compound & space group & system & method & remark & E_f [eV per atom] \\
\hline
Al3ScO6 & Cm, no. 8 & - & PBE & - & -2.9 \\
TiSn3S5Se3 & P3m1, no. 156 & - & PET-OMAD-S (machine-learned potential) & doubtful: it includes the strain energy of another functional's geometry & -0.6 \\
Li2TiWO6 & R3 & - & PBE & - & -2.5 \\
CoRuSi4 & R-3m, no. 166 & - & PBE & doubtful: it includes the strain energy of another functional's geometry & -0.3 \\
YInN2 & C2/m & C2/m order & PBE & doubtful: it includes the strain energy of another functional's geometry & -0.7 \\
CsAgCl2 & P-3m1 & - & PBE & doubtful: it includes the strain energy of another functional's geometry & -1.1 \\
W4S3Se5 & Cm, no. 8 & Cm order with 45% unlike pairs & r2SCAN+rVV10 & doubtful: it includes the strain energy of another functional's geometry & -0.7 \\
Sn2SrPbSe6 & Imm2, no. 44 & - & PET-MAD-S 1.6 (machine-learned potential) & - & -0.7 \\